Simulation summary

SnClBr (Pnma), neutral bromine vacancy (V$_\text{Br}$), 24-site supercell by LDA -> calculated largest E$_g$ near the Fermi energy 1.582 eV, calculated E$_{gap}$ (HOMO-LUMO) 0.160 eV
Mg$_2$HgS$_3$ (Fdd2) by HSE06 -> calculated largest E$_g$ near the Fermi energy 2.754 eV, calculated E$_{gap}$ (HOMO-LUMO) 2.754 eV
Sn$_2$Ge$_3$SiN$_8$ (R3m), neutral tin vacancy (V$_\text{Sn}$) (6-fold site), 28-site supercell by HSE06 -> calculated largest E$_g$ near the Fermi energy 0.389 eV, total magnetization of the cell 4 μ_B, largest on-site spin moment 0.576 μ_B
Mg2AgInS4 (I-42m), Ga substituting for Mg, 1 in 10 by HSE06 (remark: doubtful: the moment doesn't fit the electron count, so bands are partly filled on this k-mesh) -> calculated largest E$_g$ near the Fermi energy 2.281 eV, calculated E$_{gap}$ (HOMO-LUMO) 0.000 eV, total magnetization of the cell 0.750 μ_B, largest on-site spin moment 0.178 μ_B
K2SrCr2O8 (R-3m), neutral Sr vacancy, 52-atom cell by RS-DDH (remark: doubtful: the cell's symmetry or starting geometry may have kept it from a lower structure) -> calculated largest E$_g$ near the Fermi energy 3.962 eV, calculated E$_{gap}$ (HOMO-LUMO) 0.619 eV
KBO2 (R-3c), Ge substituting for B, 1 in 12 by PBEsol -> calculated largest E$_g$ near the Fermi energy 2.724 eV, calculated E$_{gap}$ (HOMO-LUMO) 0.833 eV
Na2H4NiSe2O10 (P-1) by DD-r2SCANH -> calculated largest E$_g$ near the Fermi energy 7.428 eV, calculated E$_{gap}$ (HOMO-LUMO) 7.428 eV, largest on-site spin moment 1.822 μ_B
Sb2SSeTe, tin at the antimony position (site 4 of 6) in a sheet, substitution level 1/18 by PBEsol -> calculated largest E$_g$ near the Fermi energy 0.380 eV, calculated E$_{gap}$ (HOMO-LUMO) 0.000 eV
Al$_5$P$_2$As$_2$Sb (Cm), germanium atom occupying a phosphorus lattice site (Ge$_\text{P}$) (site 1 of 2), 1/10 substitution by r2SCAN+D3(BJ)-ATM -> calculated largest E$_g$ near the Fermi energy 1.068 eV, calculated E$_{gap}$ (HOMO-LUMO) 0.000 eV
In$_3$Ga$_2$Al$_2$As$_7$ (P1), neutral indium-on-gallium antisite defect (In$_\text{Ga}$) (site 2 of 2), 28-site supercell by TPSSh -> calculated largest E$_g$ near the Fermi energy 1.108 eV, calculated E$_{gap}$ (HOMO-LUMO) 1.108 eV
MgHg$_2$Zn$_3$Te$_6$ (P3m1), cadmium atom occupying a mercury lattice site (Cd$_\text{Hg}$) (site 2 of 2), 1/8 substitution by PBEsol -> calculated largest E$_g$ near the Fermi energy 0.384 eV, calculated E$_{gap}$ (HOMO-LUMO) 0.384 eV
RbVN2 (Fd-3m), Nb substituting for V, 12.5% Nb by r2SCAN -> calculated largest E$_g$ near the Fermi energy 0.873 eV, calculated E$_{gap}$ (HOMO-LUMO) 0.873 eV